| Formula | System | Method | Remark | net atomic charge on Kr (Bader) [e] | Largest atomic displacement u_max (glass atoms only) [Å] | Glass strain energy [eV] | Residual strain energy after gas removal [eV] |
|---|---|---|---|---|---|---|---|
| vitreous Y₂Si₂O₇ | one Kr atom, at one cell's bottleneck, in a ring of 4 Y, 3 Si and 7 O atoms, centred 0.24 Å from the nearest atom of the undisturbed glass, closest contact Kr to O 2.57 Å, at the transition state | r2SCAN+rVV10 | a learned potential made the glass; bonds of the glass change; a lower path may be missing | 0.01 | 2.60 | 3.55 | 2.12 |